DFT results

Calculations on the etch step (*O)SiF2(CH3) + HF(g) + H2O(g) → *OH + H2O(g) + SiF3(CH3)(g) (HF breaking the last Si-O back bond, with H2O as the proton's relay) on hydroxylated (101) face of α-cristobalite (SiO2) bearing 4.9 Q³ silanols per nm² (1.63 nm² cell) with HSE06-D3(BJ)//r²SCAN+rVV10 yield a lowest unoccupied level of the slab (after the step, with any gaseous product gone, relative to vacuum) of -1.39 eV.